First-principles data

| crystal | symmetry | theory | remark | result |
|---|---|---|---|---|
| cubic ScAs(100)/tetragonal In(101) interface | - | r2SCAN+rVV10 | - | work of separation 0.886 J/m²; shortest distance across 2.80 Å; contact potential 0.302 eV |
| orthorhombic LaCrO3(100)/tetragonal AlGaAs2(112) [zincblende (110)] interface | - | r2SCAN+rVV10 | - | work of separation 1.71 J/m²; shortest distance across 1.80 Å; interface dipole -1.82 eV |
| GaSb–In0.625Ga0.375As0.5625Sb0.4375 heterointerface (substrate: GaSb(001)) | - | HSE06+SOC | - | electron barrier from the first layer into the second -0.613 eV; hole barrier from the first layer into the second 0.231 eV; calculated first layer's gap 0.589 eV; calculated second layer's gap 0.207 eV |
| Rh/SiGe(110) contact | - | r2SCAN | - | interface energy -4.07 J/m² |
| tetragonal IrO2(110)/tetragonal SmSF(001) interface | - | r2SCAN+rVV10 | this method failed a lab check: work of separation | work of separation 1.24 J/m² |
| Ir on InAlP2(001) | - | r2SCAN with HSE06 band edges | this method failed a lab check: a barrier's change between two contacts on one III–V crystal; this method failed a lab check: a barrier's change between two nitrides or other such compounds on Si or Ge | electron barrier 1.28 eV; hole barrier 0.953 eV |
| RuO2(110)–single-layer GeSe interface | - | r2SCAN+rVV10 with HSE06 band edges | the sheet didn't stay whole; this method failed a lab check: a barrier's change between two contacts, against spectra | electron barrier 1.11 eV; hole barrier 0.761 eV |
| cubic AuZn(100) contact to cubic CdS(110) | - | r2SCAN+rVV10 with HSE06 band edges | this method failed a lab check: a barrier's change between two metals on one substrate | electron barrier 0.326 eV; hole barrier 1.78 eV |
| rhombohedral CdCN2(01-12) grown on orthorhombic AlGaN2(100) [wurtzite (11-20)] | - | r2SCAN+rVV10 with HSE06 band edges | - | valence offset (film less substrate) 0.227 eV; conduction offset (film less substrate) -0.564 eV |
| cubic Mo(110)/tetragonal Ti5Te4(100) interface | - | r2SCAN+rVV10 | - | work of separation 1.52 J/m²; shortest distance across 2.65 Å; contact potential 0.864 eV |
| P4/nmm LaOBr(001) on F-43m AlP(110) | - | r2SCAN+rVV10 with HSE06 band edges | - | valence offset (film less substrate) -1.53 eV; conduction offset (film less substrate) 1.23 eV |
| Al0.6875Ga0.3125P0.625Sb0.375/AlAs on GaAs(110) | - | HSE06+SOC | - | hole barrier from the first layer into the second 0.588 eV; calculated first layer's gap 1.33 eV; calculated second layer's gap 1.97 eV |
| tetragonal Sr3Ti2O7(001) grown on hexagonal MgTe(11-20) | - | r2SCAN+rVV10 with HSE06 band edges | - | valence offset (film less substrate) -1.79 eV; conduction offset (film less substrate) -1.45 eV |
| hexagonal Zr5Al3C(10-10)/cubic InP(110) interface | - | r2SCAN+rVV10 | this method failed a lab check: work of separation | work of separation 2.27 J/m² |
| Im-3m Nb(110) on Fm-3m LaN(100), fit 2 | - | r2SCAN+rVV10 | this method failed a lab check: work of separation | work of separation 2.09 J/m² |
| P63mc GaN(11-20) on Pna21 MgGeN2(010) | - | r2SCAN+rVV10 with HSE06 band edges | - | valence offset (film less substrate) 0.643 eV; conduction offset (film less substrate) -0.323 eV |
| cubic Ag3PO4(110) grown on cubic ZnCr2O4(110) | - | r2SCAN+rVV10 with HSE06 band edges | - | valence offset (film less substrate) 0.267 eV; conduction offset (film less substrate) -2.22 eV |
| GaP–In0.1875Al0.8125As0.125P0.875 heterointerface (substrate: GaP(001)) | - | HSE06+SOC | - | electron barrier from the first layer into the second -0.529 eV; hole barrier from the first layer into the second 0.253 eV; calculated first layer's gap 2.22 eV; calculated second layer's gap 1.94 eV |
| film of Ni(111) on CaF2(111) (fluorite type) | - | r2SCAN+rVV10 with HSE06 band edges | - | electron barrier 3.59 eV |
| Pnma SrHfO3(001) on P-4m2 AlInP2(100) [zincblende (110)] | - | r2SCAN+rVV10 with HSE06 band edges | - | valence offset (film less substrate) -3.14 eV; conduction offset (film less substrate) 0.417 eV |
| Pa-3 PtAs2(100) on Pnma Li3PO4(101) | - | r2SCAN+rVV10 | - | work of separation 0.466 J/m²; shortest distance across 1.93 Å; interface dipole 1.05 eV |
| tetragonal YSi2(101) contact to tetragonal HfGeO4(103) | - | r2SCAN+rVV10 with HSE06 band edges | this method failed a lab check: a barrier's change between two metals on one substrate | electron barrier 2.10 eV; hole barrier 4.15 eV |
| TiO2(101) [I41/amd] grown on orthorhombic NaAlF4(010) | - | r2SCAN+rVV10 with HSE06 band edges | - | valence offset (film less substrate) 1.36 eV; conduction offset (film less substrate) -4.34 eV |
| rhombohedral RbHoSe2(0001) grown on cubic GaAs(111)B | - | r2SCAN+rVV10 with HSE06 band edges | 4f levels left out | valence offset (film less substrate) 0.00770 eV; conduction offset (film less substrate) 1.27 eV |
| tetragonal TaRu(111)/trigonal CaMg2As2(10-11) interface | - | r2SCAN+rVV10 | - | shortest distance across 2.61 Å; interface dipole 1.61 eV |
| Cmc21 Ca3Ti2O7(100) on F-43m ZnSe(100) | - | r2SCAN+rVV10 with HSE06 band edges | - | valence offset (film less substrate) -1.85 eV; conduction offset (film less substrate) -0.156 eV |
| rhombohedral NaInSe2(10-14) grown on trigonal Si3N4(10-10) | - | r2SCAN+rVV10 with HSE06 band edges | - | valence offset (film less substrate) 0.430 eV; conduction offset (film less substrate) -3.93 eV |
| cubic Cu(111) contact to trigonal Mg3Sb2(0001) | - | r2SCAN+rVV10 with HSE06 band edges | this method failed a lab check: a barrier's change between two metals on one substrate | electron barrier -0.232 eV; hole barrier 0.749 eV |
| P42/mcm AgTaF6(001) on P42/mnm SnO2(100) | - | r2SCAN+rVV10 with HSE06 band edges | - | valence offset (film less substrate) 1.13 eV; conduction offset (film less substrate) 3.48 eV |
| Mn6NiGaN2 | Fm-3m | r2SCAN | - | formation energy -0.39 eV per atom |
| trigonal Co2AlSi2(11-20)/hexagonal TaB2(0001) interface | - | r2SCAN+rVV10 | - | work of separation 4.50 J/m²; shortest distance across 2.43 Å; contact potential 0.106 eV |
| cubic ThGe(100)/orthorhombic TiSi(210) interface | - | r2SCAN+rVV10 | - | work of separation 2.15 J/m²; shortest distance across 2.38 Å; contact potential -0.519 eV |